1. MgZn<sub>5</sub>Se<sub>4</sub>Te<sub>2</sub>(10-10) surface (space group P31m, #157), 18.5 Å film: HISS (remark: doubtful: it includes the strain energy of another functional's geometry) surface energy γ 0.29 J/m2
2. Ti<sub>3</sub>VFe<sub>4</sub>(110) surface (space group P4/mmm, #123), 8.2 Å film: MACE-MPA-0 (machine-learned potential) surface energy γ 2.37 J/m2
3. MgNiO<sub>3</sub>(0001) surface (space group R-3, #148), 13.5 Å film: hybrid DFT (HSE06) surface energy γ 0.89 J/m2
4. Ta<sub>5</sub>W<sub>4</sub>Al(101) surface (space group P4/mmm, #123), 9.6 Å film: DFT (r2SCAN) surface energy γ 3.41 J/m2
5. NbMnAs(10-10) surface (space group P-62m, #189), 22.3 Å film: DFT (PBEsol) (remark: not the ground state; doubtful) surface energy γ 2.15 J/m2
6. CoCu<sub>2</sub>Al<sub>4</sub>(110) surface (space group C2/m, #12), 7.9 Å film: hybrid DFT (HSE06) (remark: doubtful: it includes the strain energy of another functional's geometry) surface energy γ 1.14 J/m2
7. Ca<sub>2</sub>LaBiO<sub>6</sub>(11-20) surface (space group R-3, #148), 9.0 Å film: SOGGA (remark: doubtful: it includes the strain energy of another functional's geometry) surface energy γ 0.94 J/m2
8. LaSF (space group P-6m2), (11-20) surface, 4.1 Å film: SevenNet-0 (machine-learned potential) surface energy γ 0.49 J/m2